{"formula": "Rb2As3", "sg": "Fmmm, no. 69", "xc": "r2SCAN", "density [g/cm³]": 3.67, "energy above competing phases [meV/atom]": -28, "cohesive energy [eV/atom]": 2.57}
{"formula": "Sb2O3", "sg": "Pccn, no. 56", "xc": "r2SCAN+rVV10", "density [g/cm³]": 5.94, "energy above competing phases [meV/atom]": -35, "cohesive energy [eV/atom]": 4.28, "experiment": "density 5.8292 g/cm³ (valentinite, 298 K, X-ray diffraction); Sb2O3 (phase not stated): cohesive energy 4.14 eV per atom (heats of formation)"}
{"formula": "Cu(OH)F", "sg": "Pna21, no. 33", "xc": "r2SCAN", "density [g/cm³]": 4.67, "energy above competing phases [meV/atom]": 45, "cohesive energy [eV/atom]": 3.75}
{"formula": "RbCuNiF6", "sg": "Imma, no. 74", "xc": "r2SCAN", "density [g/cm³]": 4.17, "energy above competing phases [meV/atom]": -2, "cohesive energy [eV/atom]": 3.88, "states at Fermi level [per eV per atom]": 0.22}